crystal  space group  system  method  remark  result
Gd2BiO2  I4/mmm  +1% uniaxial strain along [001], other dimensions held  MACE-MPA-0 (machine-learned potential)  -  energy relative to the unstrained cell 0.516 meV/atom; uniaxial stress, positive in tension 0.755 GPa
rhombohedral In₇As₂Sb₅  No. 160  -0.75% strain applied along the [112̄0] axis  r2SCAN  -  energy relative to the unstrained cell 0.316 meV/atom; uniaxial stress, positive in tension -0.438 GPa
Ni3In  P63/mmc  -1.6% uniaxial strain along [1-100]  PET-OMat-S (machine-learned potential)  -  energy relative to the unstrained cell 1.459 meV/atom; uniaxial stress, positive in tension -2.256 GPa
rhombohedral LuAgSSe  No. 166  -3% equibiaxial strain in (112̄0)  PBEsol  -  energy relative to the unstrained cell 8.285 meV/atom; mean in-plane stress, positive in tension -2.097 GPa
orthorhombic CdZn₇Se₂Te₆  No. 25  -1.6% equibiaxial strain in (010)  PBEsol  -  energy relative to the unstrained cell 4.172 meV/atom; mean in-plane stress, positive in tension -1.548 GPa
In3GaP2Sb2  C2  +3% biaxial strain in the (100) plane  MACE-MPA-0 (machine-learned potential)  -  energy relative to the unstrained cell 9.611 meV/atom; mean in-plane stress, positive in tension 1.712 GPa
trigonal MgZn₃O₄  No. 156  +1.5% strain applied along the [0001] axis  PBEsol  -  energy relative to the unstrained cell 0.880 meV/atom; uniaxial stress, positive in tension 2.035 GPa
monoclinic Lu₂BiAsO₈  No. 5  +2.4% equibiaxial strain in (001)  r2SCAN  doubtful: the cells may differ in a second way, such as a distortion that only some of them made, so their differences needn't come from the stated change  energy relative to the unstrained cell 6.354 meV/atom; mean in-plane stress, positive in tension 4.436 GPa
wurtzite ZnS  -  uniaxial [112̄0] strain of -2.4%, laterally clamped  r2SCAN  -  energy relative to the unstrained cell 4.744 meV/atom; uniaxial stress, positive in tension -3.158 GPa
AgAlO2  Pna21  +4.5% uniaxial strain along [001]  r2SCAN  -  energy relative to the unstrained cell 10.12 meV/atom; uniaxial stress, positive in tension 6.083 GPa
AgAlTe2  I-42d  +1.6% biaxial strain in the (110) plane, other dimensions held  r2SCAN  -  energy relative to the unstrained cell 5.078 meV/atom; mean in-plane stress, positive in tension 1.598 GPa
WC-type RuB  -  +2% equibiaxial strain in (101̄0)  PET-OMAD-S (machine-learned potential)  -  energy relative to the unstrained cell 13.83 meV/atom; mean in-plane stress, positive in tension 11.23 GPa
Nb2Ni  I4/mcm  +1.6% biaxial strain in the (100) plane  MACE-MPA-0 (machine-learned potential)  -  energy relative to the unstrained cell 4.768 meV/atom; mean in-plane stress, positive in tension 2.892 GPa
tetragonal scheelite BiVO₄  -  biaxially strained by +2% in the (001) plane, cell otherwise fixed  PBEsol  -  energy relative to the unstrained cell 9.846 meV/atom; mean in-plane stress, positive in tension 5.960 GPa
ceria (CeO₂)  No. 225  +2.4% strain applied along the [110] axis  PBEsol  -  energy relative to the unstrained cell 3.863 meV/atom; uniaxial stress, positive in tension 4.074 GPa
MgGeP2  I-42d  +1.5% shear strain between [100] and [001]  MACE-MPA-0 (machine-learned potential)  -  energy relative to the unstrained cell 0.586 meV/atom; shear stress 0.561 GPa
tetragonal AlPS₄  No. 82  biaxially strained by +1.5% in the (001) plane, cell otherwise fixed  OFR2  -  energy relative to the unstrained cell 1.187 meV/atom; mean in-plane stress, positive in tension 0.727 GPa
Mg8SeSTe6  Pm  +2% uniaxial strain along [010], other dimensions held  PBEsol  -  energy relative to the unstrained cell 2.162 meV/atom; uniaxial stress, positive in tension 1.112 GPa
orthorhombic CaAg₃Ga₂  No. 65  biaxially strained by +2% in the (001) plane, cell otherwise fixed  MACE-MPA-0 (machine-learned potential)  -  energy relative to the unstrained cell 6.003 meV/atom; mean in-plane stress, positive in tension 2.237 GPa
tetragonal ZnPbP₂  No. 122  +3% equibiaxial strain in (001)  vdW-DF2  -  energy relative to the unstrained cell 9.742 meV/atom; mean in-plane stress, positive in tension 1.897 GPa
trigonal In₂Ga₂As₃Sb  No. 156  -0.5% equibiaxial strain in (0001)  LDA  -  energy relative to the unstrained cell 0.515 meV/atom; mean in-plane stress, positive in tension -0.639 GPa
cubic SrCa₃O₄  No. 221  biaxially strained by +3% in the (001) plane, cell otherwise fixed  vdW-DF-C09  -  energy relative to the unstrained cell 20.03 meV/atom; mean in-plane stress, positive in tension 6.710 GPa
tetradymite-type Bi₂Se₂Te  -  biaxially strained by +1.5% in the (0001) plane, cell otherwise fixed  LDA  -  energy relative to the unstrained cell 4.371 meV/atom; mean in-plane stress, positive in tension 1.619 GPa
trigonal Ti₆N  No. 162  +1.5% equibiaxial strain in (0001)  PET-OMat-S (machine-learned potential)  -  energy relative to the unstrained cell 5.105 meV/atom; mean in-plane stress, positive in tension 3.447 GPa